## Nb-Mn-Ru-Zn compound NbMnRuZn [F-43m]
DFT (r2SCAN) results
G-modulus: 59.3 GPa
E-modulus: 159 GPa
Poisson's ratio σ: 0.34
ρ_calc: 8.94 g/cc
bulk modulus: 169 GPa
universal anisotropy index A^U: 3.3

## Sr2CaTaO6 [P21/c]
DFT (r2SCAN) results
magnetic polarization J: 0.081 T
spin polarization ratio at the Fermi level: -100 %

## Cs2RbSn2Br7 (cesium rubidium tin bromide) [I4/mmm]
r2SCAN+rVV10 results
zz component of the Cs electric-field-gradient tensor in its principal axis system: -2.95 ×10²¹ V/m²
(V_xx − V_yy)/V_zz at the Cs site: 0.00
size of the Cs NMR quadrupolar coupling C_Q: 0.245 MHz
Cs NQR frequency ν_NQR (highest line): 0.052 MHz
zz component of the Rb electric-field-gradient tensor in its principal axis system: 0.54 ×10²¹ V/m²
(V_xx − V_yy)/V_zz at the Rb site: 0.00

## triclinic Mn4Al11
DFT (r2SCAN) results
normalized volume derivative of the magnetic moment, (V/M)(dM/dV): 3.55
bulk modulus: 92.5 GPa